Crystal; Symmetry; System; Theory; net magnetic moment μ [μB per atom]
ZrCrN₂; No. 164; with the lattice vectors of ZrMoN₂; WC; 0.57